First-principles data

potassium tungsten oxide (K12WO6) (R-3) by r2SCAN => bulk modulus K 5 GPa
MgGa2N2 (R-3m) by r2SCAN => bulk modulus K 150 GPa
intermetallic LuHfPt2Sn2 (I-42d) by r2SCAN => bulk modulus K 130 GPa
titanium oxide (TiO2) (Pn-3m) by r2SCAN+rVV10 => bulk modulus K 200 GPa [experimental value: TiO2 (rutile, P42/mnm): bulk modulus = 216 GPa (298 K)]
intermetallic Fe2Rh3Al (P-3m1) by r2SCAN => bulk modulus K 213 GPa
intermetallic TiNbRu2 (P4/mmm) by PBEsol => bulk modulus K 246 GPa
CoGaB2O6 (C2/c) by r2SCAN+U => bulk modulus K 272 GPa
Sr3SnSe2S2 (Cm) by r2SCAN+rVV10 => bulk modulus K 44 GPa
vanadium tungsten boride (VW2B6) (R-3m) by r2SCAN+rVV10 => bulk modulus K 321 GPa
lithium gallium titanium oxide (LiGaTi2O6) (Cm) by PBEsol => bulk modulus K 128 GPa
iron aluminum nitride (FeAlN2) (P-4m2) by r2SCAN => bulk modulus K 191 GPa
copper niobium oxide (CuNbO3) (R3c) by r2SCAN+U => bulk modulus K 171 GPa